Computed values

According to r2SCAN, the As_C defect in C₂O₂Rb (space group P1̄) (1 in 12) has a net spin moment of the cell of 1 μB and a largest spin moment on one atom of 0.139 μB.
According to vdW-DF-C09, the Mo_Ta defect in NbO₈TaY₂ (space group Cm) (1 in 4) has a net spin moment of the cell of 1 μB and a largest spin moment on one atom of 0.679 μB.
At the LDA level, the neutral Na_Hf defect in BiHf₂NaO₆ (space group C2/m) (30-atom cell) (remark: doubtful) shows a net spin moment of the cell of 0.315 μB and a largest spin moment on one atom of 0.051 μB.
At the PBEsol level, the Cd_Ga defect (site 2 of 2) in AlAs₅B₂Ga₂ (space group R3m) (1 in 6) (remark: doubtful) shows a net spin moment of the cell of 0.156 μB and a largest spin moment on one atom of 0.025 μB.
According to PBEsol+D3(BJ), the Sb_S defect (site 1 of 3) in Cu₃PS₄ (space group Pmn2₁) (1 in 16) (remark: doubtful: the moment doesn't fit the electron count, so bands are partly filled on this k-mesh) has a net spin moment of the cell of 0.776 μB and a largest spin moment on one atom of 0.254 μB.
According to r2SCAN, Au substituting for Mn in Sc2MnS4 (space group C2/m) (1 in 4) has a net spin moment of the cell of 4.025 μB and a largest spin moment on one atom of 4.402 μB.
At the HSE06 level, the In_Cd defect (next to 1 S and 3 Se) in Cd₅MgS₂Se₄ (space group R3) (1 in 10) (remark: doubtful) shows a net spin moment of the cell of 0.500 μB and a largest spin moment on one atom of 0.155 μB.
According to vdW-DF2, the Ca_Ti defect in LN-type O₃TiZn (1 in 8) has a net spin moment of the cell of 1.999 μB and a largest spin moment on one atom of 0.159 μB.
According to HSE06, the neutral V_Fe defect in Cu₃DyFe₄O₁₂ (space group Im3̄) (40-atom cell) has a net spin moment of the cell of 20 μB.
According to r²SCAN+D3(BJ), the Ag_Cd defect (site 2 of 3) in Cd₃Te₇Zn₄ (space group R3m) (1 in 9) (remark: doubtful: the moment doesn't fit the electron count, so bands are partly filled on this k-mesh) has a net spin moment of the cell of 0.556 μB and a largest spin moment on one atom of 0.066 μB.
At the r2SCAN level, Zn substituting for Na in NaYP2O7 (space group P21) (1 in 4) shows a net spin moment of the cell of 1 μB and a largest spin moment on one atom of 0.419 μB.
At the LDA level, the neutral V_Cr defect in a sheet of Br₄CrLi (36-atom cell) shows a net spin moment of the cell of 12 μB and a largest spin moment on one atom of 2.892 μB.
According to r2SCAN, Te substituting for I in Rb3OI (space group Pm-3m) (1 in 7) has a net spin moment of the cell of 1 μB and a largest spin moment on one atom of 0.211 μB.
According to PBEsol, the neutral V_Zn defect in SSe₃Zn₄ (space group P4̄3m) (32-atom cell) (remark: doubtful: the moment doesn't fit the electron count, so bands are partly filled on this k-mesh) has a net spin moment of the cell of 0.888 μB and a largest spin moment on one atom of 0.098 μB.
According to SCAN, the neutral C_S defect in CLiNS (space group Pnma) (32-atom cell) has a net spin moment of the cell of 2 μB and a largest spin moment on one atom of 0.677 μB.
At the r2SCAN level, the Se_Cl defect in Br₂Cl₂Re (space group Immm) (1 in 12) shows a net spin moment of the cell of 1 μB and a largest spin moment on one atom of 1.496 μB.
At the r²SCAN+rVV10 level, the neutral V_F defect in FSeY (space group P4/nmm) (24-atom cell) shows a net spin moment of the cell of 1 μB and a largest spin moment on one atom of 0.058 μB.
At the LDA level, the I_S defect (site 2 of 3) in Re₂S₃Te (space group P1̄) (1 in 18) shows a net spin moment of the cell of 1 μB and a largest spin moment on one atom of 0.416 μB.
According to PBEsol, the N_O defect (site 6 of 6) in I₂MnO₆ (space group P2₁) (4.17% N) (remark: not the ground state) has a net spin moment of the cell of 19 μB and a largest spin moment on one atom of 4.266 μB.
At the r2SCAN level, the Ru_Fe defect in Fe₃Mn (space group P6₃/mmc) (1 in 18) shows a net spin moment of the cell of 72.13 μB and a largest spin moment on one atom of 3.780 μB.
According to PBEsol, Cu substituting for Zn in MgHgZn2Se4 (space group I-42m) (1 in 8) (remark: doubtful) has a net spin moment of the cell of 0.281 μB and a largest spin moment on one atom of 0.082 μB.
At the HSE06 level, Hg substituting for Li (7-fold site) in Li3CeSb2 (space group P-3m1) (1 in 27) (remark: doubtful: the run may have ended in a false, metastable or unconverged electronic or spin state) shows a net spin moment of the cell of 8 μB and a largest spin moment on one atom of 1.029 μB.
At the r²SCAN+D3(BJ)-ATM level, the neutral V_In defect (next to 4 As) in As₄In₅Sb (space group Cm) (30-atom cell) (remark: doubtful) shows a net spin moment of the cell of 0.336 μB and a largest spin moment on one atom of 0.067 μB.
At the r2SCAN level, the Cu_Mn defect in CoMnRuV (space group F4̄3m) (1 in 8) (remark: doubtful: the cells may be in different spin or electronic states, so their differences needn't come from the stated change) shows a net spin moment of the cell of 34.49 μB.
At the r2SCAN level, the Er_Sc defect in Al₄N₅Sc (space group I4̄m2) (1 in 5) shows a net spin moment of the cell of 3 μB and a largest spin moment on one atom of 2.938 μB.
According to LDA, the Pb_Li defect (site 1 of 2) in Li₂Se₄SnZn (space group Pc) (1 in 8) (remark: doubtful) has a net spin moment of the cell of 0.014 μB and a largest spin moment on one atom of 0.002 μB.
According to r2SCAN, Ga substituting for Ta in B-Ta2O5 (space group C2/c) (8.33% Ga) has a net spin moment of the cell of 2 μB and a largest spin moment on one atom of 0.775 μB.
At the r²SCAN+rVV10 level, the As_S defect (next to 4 Zn) in Mg₃S₂Se₅Zn₄ (space group R3m) (1 in 6) shows a net spin moment of the cell of 1 μB and a largest spin moment on one atom of 0.331 μB.
At the PBEsol level, the neutral V_Al defect (site 1 of 4) in Al₇As₅P₂ (space group I4̄m2) (70-atom cell) (remark: doubtful: the moment doesn't fit the electron count, so bands are partly filled on this k-mesh) shows a net spin moment of the cell of 2.75 μB and a largest spin moment on one atom of 0.252 μB.
At the GAM level, the neutral V_Br defect in BrHNa₂O (space group P2₁/m) (30-atom cell) shows a net spin moment of the cell of 0.983 μB and a largest spin moment on one atom of 0.012 μB.
At the SOGGA level, the Co_Cu defect (next to 2 Cu, 6 Ni and 4 Sn) in Cu₃Ni₃Sn₂ (space group Pmmm) (1 in 12) (remark: doubtful) shows a net spin moment of the cell of 0.536 μB and a largest spin moment on one atom of 0.419 μB.
At the r2SCAN level, the Sb_Te defect (site 3 of 4) in Cd₅MgS₂Te₄ (space group P3m1) (1 in 12) (remark: doubtful: the moment doesn't fit the electron count, so bands are partly filled on this k-mesh) shows a net spin moment of the cell of 0.555 μB and a largest spin moment on one atom of 0.144 μB.